Simulation summary

Formula & Space group & Method & Result \\
\hline
AlTaO4 & Cmmm & r2SCAN & magnitude of e²qQ/h at the Ta site 1574 MHz; highest ν_NQR(Ta) 320 MHz \\
RbCu2VS4 & Ama2 & r2SCAN & magnitude of e²qQ/h at the V site 0.687 MHz; highest ν_NQR(V) 0.146 MHz \\